Calculated properties

trigonal AuSbS2 in P3m1, #156, under 2 GPa / PW91 / volume 25.7 A^3/atom
rhombohedral BiSb3S6 in R3m, #160 / PBE+D3(BJ) / volume 24.1 A^3/atom